DFT results

the Yb-Pu-Ru compound YbPuRu2 (No. 166) was studied in DFT (r2SCAN), where its g(EF) equals 1.17 per eV per atom.

In2GeS4 (No. 62) was studied in DFT (r2SCAN), where its elastic stiffness constant C44 equals 25.9 GPa, its elastic stiffness constant C55 equals 17.8 GPa and its elastic stiffness constant C66 equals 21.9 GPa.